Calculated properties

Formula; Space group; System; Method; Remark; Result
pristine α-Al2O3(0001); -; F atom (bonded to Al of the surface) of reacted HF (split into F (on Al) and H (on O)), surface coverage 0.73 nm⁻²; r²SCAN ΔSCF on r²SCAN+rVV10 geometries; "not checked against measurements; other products may be lower"; "core-level F 1s binding-energy shift (relative to F bonded to H in gaseous HF) -4.74 eV; initial-state part of the F 1s shift (relative to F bonded to H in gaseous HF) -2.45 eV; final-state (screening) part of the F 1s shift (relative to F bonded to H in gaseous HF) -2.29 eV"
diamond cubic Si; Fd-3m; interstitial Ti, net spin 2 μB at charge +2 and 3 μB at charge +1; DD-r²SCAN + one-dimensional multiphonon theory with HSE06 coupling; "this level is far from its measurements; from an extrapolated curve; depends on where the coupling is taken; such values missed their lab check badly, and real capture can be far faster"; direct multiphonon capture cross-section at 300 K (hole capture at charge +1) 6.9e-18 cm²
β-silicon nitride; -; Au interstitial (Au_i), lowest-energy structure taken separately for each charge; HSE06; "the supercell may bias an open shell's anisotropy; not checked against measurements"; "slope of the formation energy with tensile biaxial strain in the (001) plane (charge 0) -181 meV/%; slope of the formation energy with tensile strain under uniaxial stress along [100] (charge 0) -52 meV/%"
gas-phase dissociation GaBr3(thf)⁺ → GaBr2(thf) + Br⁺; -; thf: tetrahydrofuran; ωB97M-V//ωB97X-D3(BJ); not checked against measurements; dissociation energy at 0 K 6.21 eV
isolated Ca⁰–Kr⁰ atom pair; -; most stable electronic state found; scalar-relativistic r²SCAN; -; "energy of the next electron configuration found above the lowest (0.4 Å apart) 0.55 eV; energy of the next electron configuration found above the lowest (0.9 Å apart) 0.13 eV; energy of the next electron configuration found above the lowest (1 Å apart) 0.42 eV; energy of the next electron configuration found above the lowest (1.1 Å apart) 0.13 eV; energy of the next electron configuration found above the lowest (1.2 Å apart) 0.13 eV; energy of the next electron configuration found above the lowest (1.3 Å apart) 0.52 eV"
reaction SiN(CH3)2* + H* → HN(CH3)2* + Si* on Si-terminated Mo5Si3(110); -; -; optB88-vdW//rev-vdW-DF2; "the same calculation in rev-vdW-DF2 missed its lab check; the saddle is only one stage's, and another may be higher; DFT didn't follow the whole path"; activation barrier from the separately adsorbed reactants 2.12 eV
a 4-atom Mo cluster on Ti(0001); -; lowest heaped or upright form; PBEsol; "includes a change of the slab's own moment; the program warned about an electronic state; the slab's magnetism may be an artefact"; "shortest Mo-Mo distance within the cluster 2.30 Å; shortest distance to a surface Ti atom 2.55 Å; net Hirshfeld spin moment on the cluster 0.0 μB; adhesion energy against the free cluster frozen in this shape (positive if bound) 13.50 eV"
amorphous SiO2 with 4.1×10¹⁴ OH/cm²; -; "reaction [C6H4N3]* + HfCl4 → Cl* + [C6H4N3]HfCl3 at a full inhibitor layer of benzotriazole (bound by benzotriazole + OH* → C6H4N3* + H2O; 2.1 per nm²), less one molecule per cell,, in-plane cell area 1.45 nm², pressure of the gas 10 Pa"; transition-state theory on ωB97M-V//r²SCAN+rVV10; "not checked against measurements; an unconfirmed saddle; one patch of a glass that a learned potential made; the reference layer relaxed to a lower form; the slab has a lower form; with estimated vibrations"; "log10 of the net rate per site in s⁻¹, ignoring competing reactions (150 °C) -7.3; log10 of the net rate per site in s⁻¹, ignoring competing reactions (250 °C) -2.7; log10 of the net rate per site in s⁻¹, ignoring competing reactions (350 °C) -0.7"